Calculated properties

Calculations on gaseous Ta(NEt2)3 (name: tris(diethylamido)tantalum) with ωB97M-V//ωB97X-D3(BJ) (remark: more diffuse functions might bind the anion more; the ion is at best metastable) yield a Ta 5d character of the excess-electron orbital in the relaxed anion of 86 %, a Ta 6s character of the excess-electron orbital in the relaxed anion of 6 % and an RMS radius of the excess-electron orbital in the relaxed anion of 1.6 Å. Calculations on gaseous TaHF4 (name: tetrafluorohydridotantalum) with ωB97M-V//ωB97X-D3(BJ) yield a Ta 5d character of the excess-electron orbital in the relaxed anion of 71 %, a F 2p character of the excess-electron orbital in the relaxed anion of 12 %, a Ta 6s character of the excess-electron orbital in the relaxed anion of 8 %, an added-electron orbital character not attributable to occupied free-atom shells (geometry-optimized anion) of 6 % and an RMS radius of the excess-electron orbital in the relaxed anion of 1.5 Å. Calculations on gaseous Ta(NtBu)(NMe2)3 (name: (tert-butylimido)tris(dimethylamido)tantalum) with ωB97M-V//ωB97X-D3(BJ) (remark: the ion is at best metastable) yield a Ta 5d character of the excess-electron orbital in the relaxed anion of 72 %, a Ta 6s character of the excess-electron orbital in the relaxed anion of 10 %, a N 2p character of the excess-electron orbital in the relaxed anion of 6 % and an RMS radius of the excess-electron orbital in the relaxed anion of 1.8 Å. Calculations on gaseous TaF3(OH) (name: trifluoro(hydroxo)tantalum) with ωB97M-V//ωB97X-D3(BJ) yield a Ta 5d character of the excess-electron orbital in the relaxed anion of 59 %, a Ta 6s character of the excess-electron orbital in the relaxed anion of 39 % and an RMS radius of the excess-electron orbital in the relaxed anion of 1.7 Å. With ωB97M-V//ωB97X-D3(BJ), we obtain for gaseous TaCl4(OCH2CF3) (name: tetrachloro(2,2,2-trifluoroethoxo)tantalum) a Ta 5d character of the excess-electron orbital in the relaxed anion of 68 %, a Cl 3p character of the excess-electron orbital in the relaxed anion of 25 %, an added-electron orbital character not attributable to occupied free-atom shells (geometry-optimized anion) of 7 % and an RMS radius of the excess-electron orbital in the relaxed anion of 1.7 Å. With ωB97M-V//ωB97X-D3(BJ), we obtain for gaseous TaCl2(OEt) (name: dichloro(ethoxo)tantalum) a Ta 5d character of the excess-electron orbital in the relaxed anion of 50 %, a Ta 6s character of the excess-electron orbital in the relaxed anion of 42 %, an added-electron orbital character not attributable to occupied free-atom shells (geometry-optimized anion) of 5 % and an RMS radius of the excess-electron orbital in the relaxed anion of 2.0 Å. With ωB97M-V//ωB97X-D3(BJ), we obtain for gaseous TaCl5(NHMe2) (name: pentachloro(dimethylamine)tantalum) a Ta 5d character of the excess-electron orbital in the relaxed anion of 70 %, a Cl 3p character of the excess-electron orbital in the relaxed anion of 23 %, an added-electron orbital character not attributable to occupied free-atom shells (geometry-optimized anion) of 7 % and an RMS radius of the excess-electron orbital in the relaxed anion of 1.7 Å. With ωB97M-V//ωB97X-D3(BJ), we obtain for gaseous TaCl2(OH) (name: dichloro(hydroxo)tantalum) a Ta 5d character of the excess-electron orbital in the relaxed anion of 80 %, a Cl 3p character of the excess-electron orbital in the relaxed anion of 9 %, a Ta 6s character of the excess-electron orbital in the relaxed anion of 6 %, an added-electron orbital character not attributable to occupied free-atom shells (geometry-optimized anion) of 5 % and an RMS radius of the excess-electron orbital in the relaxed anion of 1.6 Å. With ωB97M-V//ωB97X-D3(BJ), we obtain for gaseous Ta(OEt)3 (name: triethoxotantalum) (remark: the ion is at best metastable) a Ta 5d character of the excess-electron orbital in the relaxed anion of 82 %, a Ta 6s character of the excess-electron orbital in the relaxed anion of 6 %, an added-electron orbital character not attributable to occupied free-atom shells (geometry-optimized anion) of 6 % and an RMS radius of the excess-electron orbital in the relaxed anion of 1.6 Å. Calculations on gaseous TaBr5 (name: tantalum pentabromide) with ωB97M-V//ωB97X-D3(BJ) yield a Ta 5d character of the excess-electron orbital in the relaxed anion of 68 %, a Br 4p character of the excess-electron orbital in the relaxed anion of 26 %, an added-electron orbital character not attributable to occupied free-atom shells (geometry-optimized anion) of 6 % and an RMS radius of the excess-electron orbital in the relaxed anion of 1.8 Å. With ωB97M-V//ωB97X-D3(BJ), we obtain for gaseous Ta(O)Me2 (name: dimethyloxotantalum) a Ta 5d character of the excess-electron orbital in the relaxed anion of 60 %, a Ta 6s character of the excess-electron orbital in the relaxed anion of 31 %, an added-electron orbital character not attributable to occupied free-atom shells (geometry-optimized anion) of 5 % and an RMS radius of the excess-electron orbital in the relaxed anion of 1.9 Å. With ωB97M-V//ωB97X-D3(BJ), we obtain for gaseous TaS2 (name: tantalum disulfide) (remark: spin-contaminated) a Ta 5d character of the excess-electron orbital in the relaxed anion of 43 %, a Ta 6s character of the excess-electron orbital in the relaxed anion of 43 %, a S 3p character of the excess-electron orbital in the relaxed anion of 7 %, an added-electron orbital character not attributable to occupied free-atom shells (geometry-optimized anion) of 7 % and an RMS radius of the excess-electron orbital in the relaxed anion of 1.8 Å. Calculations on gaseous TaFCl2 (name: dichlorofluorotantalum) with ωB97M-V//ωB97X-D3(BJ) yield a Ta 5d character of the excess-electron orbital in the relaxed anion of 53 %, a Ta 6s character of the excess-electron orbital in the relaxed anion of 43 % and an RMS radius of the excess-electron orbital in the relaxed anion of 1.9 Å. Calculations on gaseous TaCl5 (name: tantalum pentachloride) with ωB97M-V//ωB97X-D3(BJ) yield a Ta 5d character of the excess-electron orbital in the relaxed anion of 67 %, a Cl 3p character of the excess-electron orbital in the relaxed anion of 25 %, an added-electron orbital character not attributable to occupied free-atom shells (geometry-optimized anion) of 7 % and an RMS radius of the excess-electron orbital in the relaxed anion of 1.7 Å. With ωB97M-V//ωB97X-D3(BJ), we obtain for gaseous Ta(vinyl)F4 (name: tetrafluoro(vinyl)tantalum) a Ta 5d character of the excess-electron orbital in the relaxed anion of 49 %, a C 2p character of the excess-electron orbital in the relaxed anion of 34 %, a F 2p character of the excess-electron orbital in the relaxed anion of 10 %, an added-electron orbital character not attributable to occupied free-atom shells (geometry-optimized anion) of 7 % and an RMS radius of the excess-electron orbital in the relaxed anion of 1.9 Å. Calculations on gaseous Ta(NMe2)4 (name: tetrakis(dimethylamido)tantalum) with ωB97M-V//ωB97X-D3(BJ) (remark: the ion is at best metastable) yield a Ta 5d character of the excess-electron orbital in the relaxed anion of 68 %, a Ta 6s character of the excess-electron orbital in the relaxed anion of 28 % and an RMS radius of the excess-electron orbital in the relaxed anion of 1.8 Å. With ωB97M-V//ωB97X-D3(BJ), we obtain for gaseous Ta(NEt)I3 (name: (ethylimido)triiodotantalum) a Ta 5d character of the excess-electron orbital in the relaxed anion of 69 %, an I 5p character of the excess-electron orbital in the relaxed anion of 22 %, an added-electron orbital character not attributable to occupied free-atom shells (geometry-optimized anion) of 6 % and an RMS radius of the excess-electron orbital in the relaxed anion of 1.9 Å. Calculations on gaseous Ta(NEt2) (name: (diethylamido)tantalum) with ωB97M-V//ωB97X-D3(BJ) yield a Ta 5d character of the excess-electron orbital in the relaxed anion of 98 % and an RMS radius of the excess-electron orbital in the relaxed anion of 1.5 Å. Calculations on gaseous Ta(OH) (name: hydroxotantalum) with ωB97M-V//ωB97X-D3(BJ) yield a Ta 5d character of the excess-electron orbital in the relaxed anion of 82 %, an added-electron orbital character not attributable to occupied free-atom shells (geometry-optimized anion) of 14 % and an RMS radius of the excess-electron orbital in the relaxed anion of 1.7 Å. Calculations on gaseous TaF4(OH) (name: tetrafluoro(hydroxo)tantalum) with ωB97M-V//ωB97X-D3(BJ) yield a Ta 5d character of the excess-electron orbital in the relaxed anion of 64 %, a Ta 6s character of the excess-electron orbital in the relaxed anion of 13 %, a F 2p character of the excess-electron orbital in the relaxed anion of 9 %, an added-electron orbital character not attributable to occupied free-atom shells (geometry-optimized anion) of 7 % and an RMS radius of the excess-electron orbital in the relaxed anion of 1.6 Å. Calculations on gaseous Ta(NtBu)Cl3 (name: (tert-butylimido)trichlorotantalum) with ωB97M-V//ωB97X-D3(BJ) yield a Ta 5d character of the excess-electron orbital in the relaxed anion of 69 %, a Cl 3p character of the excess-electron orbital in the relaxed anion of 17 %, a Ta 6s character of the excess-electron orbital in the relaxed anion of 6 %, an added-electron orbital character not attributable to occupied free-atom shells (geometry-optimized anion) of 6 % and an RMS radius of the excess-electron orbital in the relaxed anion of 1.7 Å.